Calculated properties

Calculations on Rb2ZrClBr5 (I4mm) with hybrid DFT (HSE06) yield a unit-cell parameter a of 7.703 Å, a lattice parameter c of 10.74 Å, a density of 3.633 g/cm3, an avg. NN distance r_NN of 2.854 Å and an avg. NN distance (Br) of 2.630 Å.

With OFR2, we obtain for Pt2CuGa (P4/mmm) a calculated band gap E_g of 0.00 eV.